DFT results

Compound, Space group, Case, Method, Remark, Result
Al(C₂H₅)₂(CH₃O)* on Al-terminated Al₃Ta(110), -, -, r²SCAN+rVV10//rev-vdW-DF2, "the same calculation in rev-vdW-DF2 missed its lab check; some starts fell apart, so it may be short-lived", "adsorption energy (negative if bound) -2.39 eV; formation energy (against Al(s), CH4(g), H2O(g) and H2(g)) 1.31 eV"
bare TiN(100) versus amorphous HfO2 with 6.7 OH per nm², -, "initial uptake of ZrCl4 with no inhibitor, precursor at 10 Pa", transition-state theory on r²SCAN+rVV10 (no better than guessing on published processes), "this method missed its lab check on sticking probabilities; first steps on ideal surfaces, not a film's selectivity; one patch of a glass that a learned potential made; this approach missed its lab check on selectivity; uptake on HfO2 may be too high; uptake on TiN(100) may be too high", log10 of the uptake rate on TiN(100) over that on HfO2 (150 °C) 0.0; log10 of the uptake rate on TiN(100) over that on HfO2 (250 °C) 0.0; log10 of the uptake rate on TiN(100) over that on HfO2 (350 °C) 0.0
metallic rhodium, Fm-3m, magnesium on the rhodium sublattice at the γus configuration for (111) slip by 1/6[11-2], r²SCAN, -, Bader charge of Mg (on the site nearest the fault plane) 1.61 e; distance from Mg to its nearest atom (on the site nearest the fault plane) 2.651 Å; Bader charge of Mg (far from the fault) 1.61 e; distance from Mg to its nearest atom (far from the fault) 2.696 Å; relaxation volume (far from the fault) 1.5 Å³
OH-terminated amorphous SiO₂ (4.1 OH nm⁻²), -, "methoxytrimethylsilane adsorbed, surface cell area 1.45 nm²", HSE06-D3(BJ)//r²SCAN+rVV10, not checked against measurements; one patch of a glass that a learned potential made; the slab has a lower form, molecular adsorption energy (negative if bound) -1.13 eV
Ru, P63/mmc, slip by 1/3[2-1-10] on (0001), LDA on r²SCAN geometries, not checked against measurements, unstable stacking fault energy (relaxed only along the normal) 1662 mJ/m²
amorphous In-Zn-O with In:Zn = 1:3, -, "Zn atom (neighbours O at 1.93, 1.95 and 2.00 Å; H at 1.69 Å; nearest metal Zn at 2.85 Å; 1.69 Å from the defect) at an O vacancy holding one H (charge +1; as H on metal; the missing O was bonded to 2 In and 2 Zn; nearest metals Zn at 1.8 Å, In at 2.2 Å, In at 2.4 Å, Zn at 2.6 Å and Zn at 3.0 Å)", LAK ΔSCF on r²SCAN geometries, "not checked against measurements; a learned potential made the glass; without the cell's charged background, about 0.2 eV higher per unit of positive charge", core-level Zn 2p binding-energy shift (relative to its element's mean in the defect-free film) 0.28 eV
the gas-phase reaction Si(NMe2)3(hfac) → Si(NMe2)3 + hfac, -, hfac: hexafluoroacetylacetonato, ωB97M-V//PBE0-D3(BJ), not checked against measurements, bond dissociation enthalpy at 298 K 477.9 kJ/mol; Gibbs energy of reaction at 298 K and 1 bar 408 kJ/mol; Gibbs energy of reaction at 500 K and 1 bar 359 kJ/mol; Gibbs energy of reaction at 700 K and 1 bar 310 kJ/mol
monoclinic zirconium oxide, P2₁/c, "defect pair of substitutional Ti on the Zr site and an O interstitial, charge 0, C1 symmetry, local vibrational mode: the only one, mainly a stretch of O-O", r²SCAN, "its lab check passed, but had no case like this; the structure may be metastable in r2SCAN", harmonic wavenumber 899 cm-1; harmonic wavenumber (¹⁸O in place of ¹⁶O at the defect's O) 874 cm-1; harmonic wavenumber (¹⁸O in place of ¹⁶O at an O 1.47 Å from the defect's O) 874 cm-1
Si(100)-(2×1) with the dangling bond of every dimer atom saturated by one H, -, "O atom (in C5H13AlO; bonded to C and Al, and to Si of the surface) of reacted AlMe2(OiPr) (inserted into a surface Si-Si bond), coverage 0.85 × 10¹⁴ cm⁻²", HSE06 ΔSCF on r²SCAN+rVV10 geometries, "its lab check passed, but had no case like this; other products may be lower", "core-level O 1s binding energy (from the vacuum level of the adsorbate-free surface, calibrated to one measured line) 537.61 eV"
aq. reaction producing SiF₃(OGeH₃) + H₂O from SiF₃(GeH₃) + H₂O₂, -, "un-ionized molecules at 1 M in pure water, without explicit solvation", PBE0-D3(BJ)/SMD//B3LYP-D4, checked against only a few measurements, Gibbs energy of reaction at 25 °C -449.4 kJ/mol
hydrogen interstitial in a-InGaZnO₄, -, "q = -1, H–In = 1.80 Å, H–Zn = 1.94 Å, nearest O at 2.78 Å from H", r²SCAN, a learned potential made the glass; this method's wavenumbers just missed their lab check, highest harmonic wavenumber of H 1493 cm-1; Bader charge of H -0.41 e
amorphous Al₂O₃ with a surface OH density of 7.2 nm⁻², -, "surface O atom (bonded to 2 Al, and to C of the adsorbate; 0.9 Å below the adsorbate-free surface's top heavy atom) beside reacted CH2 (turned into CH3 (with H from the slab, on O)), coverage 0.90 × 10¹⁴ cm⁻²", PBEsol ΔSCF on r²SCAN+rVV10 geometries, "one small patch, and a learned potential made the glass; the surface is metastable, as it has a lower form; other products may be lower", "core-level O 1s binding energy (from the vacuum level of the adsorbate-free surface, calibrated to one measured line) 537.69 eV; core-level O 1s binding-energy shift (relative to the substrate's own line) 1.64 eV"
Sn substitutional at the W site of freestanding single-layer 2H-WSe₂, -, -, rev-vdW-DF2, not checked against measurements, formation energy when neutral (from α-Sn and bcc W) 4.19 eV
interstitial O at the metastable form of the coincidence interface of IrAl(110) with O-terminated α-quartz SiO2(0001), -, "solute at the most stable interstitial site, one per 1.27 nm², 10:6 coincidence cell, 0° rotation, SiO₂ strained by 1.4% and -0.6%", r²SCAN, "not checked against measurements; an idealized interface, with no sites tried inside the SiO2; the partner has distorted; the clean interface may be only metastable; the host has moments that may be an artifact", segregation energy from an interstitial site in bulk IrAl (negative if bound) -3.97 eV
the gas-phase dissociation Ta(NtBu)H3 → Ta(NtBu)H2 + H, -, -, r²SCAN-D4//ωB97X-D3(BJ), not checked against measurements, bond dissociation energy at 0 K 3.33 eV
dissociation of adsorbed SiF₂ into adsorbed SiF and F on Ir(111), -, -, optB88-vdW//rev-vdW-DF2, not checked against measurements, reaction energy (each species adsorbed separately) 1.25 eV
aq. reaction producing SiH₃(CH₃) + SiF₂(OH)(CH₂SiH₃) from SiF₂(CH₂SiH₃)₂ + H₂O, -, "un-ionized molecules at 1 M in pure water, without explicit solvation", DLPNO-CCSD(T)/CBS//B3LYP-D4 plus ωB97M-V/SMD solvation, checked against only a few measurements, Gibbs energy of reaction at 25 °C -93.6 kJ/mol
reaction Ge(OH)(g) + e⁻ → Ge⁺(g) + OH⁻(g) + e⁻, -, -, PBE0-D3(BJ)//ωB97X-D3(BJ), not checked against measurements, thermochemical threshold energy at 0 K 10.39 eV
pair of neutral Ca and Cu atoms in vacuum, -, "lowest state found, E(AB) − E(A) − E(B)", scalar-relativistic Hartree-Fock, not checked against measurements, interaction energy (1.1 Å apart) 50.18 eV; interaction energy (1.2 Å apart) 33.34 eV; interaction energy (1.3 Å apart) 22.45 eV; interaction energy (1.4 Å apart) 15.49 eV; interaction energy (1.5 Å apart) 10.98 eV; interaction energy (1.6 Å apart) 7.952 eV
antipolar orthorhombic (Pbca) Hf0.5Zr0.5O2, -, "clamped to the polar phase's (001) plane at 0% biaxial strain, in its own lowest orientation, one quasi-random Hf16Zr16O64 cell", r²SCAN, not checked against measurements, theoretical band gap 4.53 eV
third transition state in the aqueous cleavage of the Si-O bond of Si(OH)2-O in the ring Si(OH)2O(SiH2O) (a cluster model of strained SiO2) by acid hydrolysis with H3O⁺, -, "3 further explicit waters, etchant at 1 mol/L, associative path; at this point: Si-O breaks and 3 H transfers", B3LYP-D4/C-PCM, -, Si-O distance (bond to the leaving group) 1.814 Å; magnitude of the imaginary frequency 409 cm-1
non-polar orthorhombic (Pbcn) HfO2 with Ba on 3.12% of the cation sites and compensating vacancies on 1.56% of the O sites, -, "clamped to the polar phase's (001) plane at -2% biaxial strain, in its own lowest orientation, one quasi-random Hf31BaO63 cell", GGA-PBEsol, not checked against measurements, energy relative to the polar Pca21 film 37.3 meV per formula unit
Hf2Si, I4/mcm, 0.2 at.% excess Si, r²SCAN + transition-state theory with r²SCAN vibrations, this method missed its lab check on diffusion in compounds; a lower path may exist, Arrhenius activation energy at 300 °C of the net-transport (not tracer) diffusivity of Hf (along c) 4.32 eV; log10 of the net-transport (not tracer) diffusivity of Hf in cm²/s at 100 °C (along c) -62.5; log10 of the net-transport (not tracer) diffusivity of Hf in cm²/s at 300 °C (along c) -42.2; log10 of the net-transport (not tracer) diffusivity of Hf in cm²/s at 400 °C (along c) -36.5; prefactor of the net-transport (not tracer) diffusivity of Hf (along c) 7e-05 cm²/s; activation volume of the net-transport (not tracer) diffusivity of Hf (along c) 0.99 atomic volumes
Au₂SrSi₂, I4/mmm, structure optimized with r2SCAN, HSE06 + Boltzmann transport with a constant mean free path, not checked against measurements, "transverse orbital magnetoresistance Δρ/ρ (averaged over three axes, with field times mean free path at 100 T nm) 0.67 %; transverse orbital magnetoresistance Δρ/ρ (averaged over three axes, with field times mean free path at 1000 T nm) 22 %; longitudinal orbital magnetoresistance Δρ/ρ (averaged over three axes, with field times mean free path at 100 T nm) 0.25 %; longitudinal orbital magnetoresistance Δρ/ρ (averaged over three axes, with field times mean free path at 1000 T nm) 9.8 %"